Computed values

With r2SCAN+rVV10, we obtain for the ScB2 (10−11)–K (110) interface a work of separation of 0.88 J/m², a work of adhesion (at most twice the metal's surface energy) of 0.26 J/m², a contact angle of 0 degrees and a spacing of 2.76 Å.
Calculations on CuAu(101) on HfGeO4(112) (scheelite structure) with r2SCAN+rVV10 (remark: this method failed a lab check: a work of adhesion's change between two substrates) yield a work of separation of 1.20 J/m², a work of adhesion (at most twice the metal's surface energy) of 1.20 J/m² and a contact angle of 98 degrees.